Calculations on Au incorporated on the Si sublattice in Ir<sub>2</sub>Si [Pnma] (1 in 8) with LDA (remark: doubtful: it includes the strain energy of another functional's geometry) yield a substitutional energy of 4.0 eV.
Calculations on Sb incorporated on the Se sublattice (next to 1 Mo and 2 Nb) in NbMo<sub>3</sub>S<sub>6</sub>Se<sub>2</sub> [Pm] (1 in 4) with HSE06+D3(BJ) yield a substitutional energy of 1.7 eV.
Calculations on Ag incorporated on the Pb sublattice in Y<sub>2</sub>Au<sub>2</sub>Pb [P4<sub>2</sub>/mnm] (1 in 8) with r²SCAN yield a substitutional energy of 0.6 eV.
With GGA-PBEsol, we obtain for Sn substituting for Ge in FeAlGe [I4mm] (1 in 9) a substitutional energy of 1.0 eV.
Calculations on P incorporated on the As sublattice (next to 4 Y and 2 Zr) in Y<sub>3</sub>ZrAs<sub>4</sub> [Cmmm] (1 in 16) with PET-OMat-S (machine-learned potential) yield a substitutional energy of -0.2 eV.
With r²SCAN, we obtain for As substituting for Co in L10 CoPt [P4/mmm] (1 in 16) (remark: doubtful: the cells may be in different spin or electronic states, so their differences needn't come from the stated change) a substitutional energy of 0.3 eV.
With HSE, we obtain for Ir incorporated on the Pt sublattice (10-fold site) in MoPt<sub>2</sub>Si<sub>3</sub> [Pmc2<sub>1</sub>] (1 in 8) a substitutional energy of -0.1 eV.
Calculations on Cl incorporated on the Se sublattice in AgCuCdSnSe<sub>4</sub> [I-4] (1 in 20) with PET-OMat-S (machine-learned potential) yield a substitutional energy of -0.5 eV.
With LDA, we obtain for Ni incorporated on the Ag sublattice in Mg<sub>4</sub>Pt<sub>2</sub>Ag [R-3m] (1 in 4) (remark: doubtful: it includes the strain energy of another functional's geometry) a substitutional energy of 0.4 eV.
Calculations on La incorporated on the Sc sublattice (7-fold site) in Sc<sub>4</sub>Ir<sub>3</sub> [R-3m] (1 in 16) with SG4 (remark: doubtful: it includes the strain energy of another functional's geometry) yield a substitutional energy of 1.1 eV.
Calculations on In incorporated on the Si sublattice (site 2 of 4) in HfTi<sub>4</sub>Mo<sub>3</sub>Si<sub>8</sub> [Pmm2] (1 in 16) with PET-OMat-S (machine-learned potential) yield a substitutional energy of 1.2 eV.
With PET-OMat-S (machine-learned potential), we obtain for W incorporated on the Si sublattice in A15 Mo<sub>3</sub>Si [Pm-3n] (1 in 8) a substitutional energy of 1.5 eV.
With AM05, we obtain for Cu incorporated on the Ni sublattice in Heusler LiNi<sub>2</sub>Ge [Fm-3m] (1 in 16) (remark: doubtful: it includes the strain energy of another functional's geometry) a substitutional energy of 0.4 eV.
Calculations on Sb incorporated on the W sublattice (site 1 of 2) in SnW<sub>2</sub>MoS<sub>8</sub> [Pmm2] (1 in 4) with LDA (remark: doubtful: it includes the strain energy of another functional's geometry) yield a substitutional energy of 3.9 eV.
With SevenNet-l3i5 (machine-learned potential), we obtain for O substituting for N (site 4 of 4) in Ti5Ta3N4 [P4mm] (1 in 16) a substitutional energy of -0.9 eV.
Calculations on P substituting for As in ScZr2As [Cmcm] (1 in 6) with GGA-PBEsol yield a substitutional energy of -0.5 eV.
With r²SCAN, we obtain for Cu substituting for Ag in Y2AgSn [P4/mmm] (1 in 8) a substitutional energy of 0.2 eV.
With r²SCAN, we obtain for Al incorporated on the Ga sublattice (site 4 of 4) in HgGa<sub>4</sub>Sb<sub>4</sub>Se [R3m] (1 in 16) a substitutional energy of -0.1 eV.
Calculations on Se incorporated on the Te sublattice (site 1 of 3) in MgTe [R3m] (1 in 21) with HSE yield a substitutional energy of -0.6 eV.
Calculations on Mg incorporated on the Zn sublattice in BaLaZn<sub>2</sub>Si<sub>2</sub> [P-3m1] (1 in 8) with r²SCAN+SOC yield a substitutional energy of 0.7 eV.
With PET-OMat-S (machine-learned potential), we obtain for Bi incorporated on the Si sublattice (site 1 of 4) in TiSi<sub>2</sub>C<sub>3</sub> [Cm] (1 in 16) a substitutional energy of 3.5 eV.
With OFR2, we obtain for Mn incorporated on the Ir sublattice in V<sub>6</sub>IrNi [Pm-3] (1 in 4) (remark: doubtful: it includes the strain energy of another functional's geometry) a substitutional energy of 1.3 eV.
With GGA-PBEsol, we obtain for As incorporated on the S sublattice (site 1 of 3) in La<sub>3</sub>CrAlS<sub>7</sub> [P6<sub>3</sub>] (1 in 14) a substitutional energy of 2.3 eV.
With r²SCAN+rVV10, we obtain for In incorporated on the Si sublattice (site 2 of 2) in Pt<sub>4</sub>Ni<sub>2</sub>GeSi<sub>2</sub> [Pm] (1 in 8) a substitutional energy of 1.8 eV.
With GGA-PBEsol, we obtain for F<sub>O</sub> in double perovskite UMgBa<sub>2</sub>O<sub>6</sub> (1 in 18) a substitutional energy of -0.5 eV.
Calculations on Pt incorporated on the Ni sublattice (site 2 of 3) in Ba<sub>6</sub>Ni<sub>5</sub>O<sub>15</sub> [R32] (1 in 5) with HSE (remark: doubtful: it includes the strain energy of another functional's geometry) yield a substitutional energy of 0.5 eV.
With GGA-PBEsol, we obtain for Ga incorporated on the Zn sublattice (next to 2 S and 2 Se) in ordered Cd<sub>0.4</sub>Zn<sub>0.6</sub>S<sub>0.4</sub>Se<sub>0.6</sub> [Imm2] (1 in 9) a substitutional energy of 1.3 eV.
With r²SCAN, we obtain for Pd substituting for Ag in MnAu2Ag [I-4m2] (1 in 9) a substitutional energy of -0.7 eV.
With PET-MAD-S 1.6 (machine-learned potential), we obtain for Bi substituting for Sn (next to 3 Ni and 3 Pd) in PdAuNiSn2 [P3m1] (1 in 12) a substitutional energy of 0.9 eV.
Calculations on Pd incorporated on the Ge sublattice in Zr<sub>3</sub>GeO<sub>8</sub> [I-42m] (1 in 4) with GGA-PBEsol yield a substitutional energy of 6.1 eV.
With GGA-PBEsol, we obtain for Cd incorporated on the Ir sublattice in L10 VIr [P4/mmm] (1 in 16) a substitutional energy of 1.7 eV.
Calculations on Os incorporated on the Fe sublattice in BaFeAl<sub>3</sub> [Pm-3m] (1 in 7) with BEEF-vdW (remark: doubtful: it includes the strain energy of another functional's geometry) yield a substitutional energy of -0.7 eV.